crystal & symmetry & case & method & result \\
\hline
W3MoMn8 & P3m1 & - & PBEsol & density of states within about 0.4 eV of the Fermi level 1.264 states/eV per atom \\
CoAg$_4$Al$_3$ & R3m, No. 160 & NM calculation & PBEsol & volume 15.2 Å³ per atom \\